First-principles data

## wurtzite GaN, N vacancy complexed with Li on the Ga site, charge 0, spin 1/2, about Cs symmetry, nucleus: Ga with 4 N at 1.93 to 1.98 Å, 6.21 Å from the atom with the most spin
PBEsol on HSE06 geometries results
remark: this charge is never the stable one
⁶⁹Ga quadrupole coupling constant: 9.19 MHz
spin density integrated over the atom's Voronoi cell: 0.004 electrons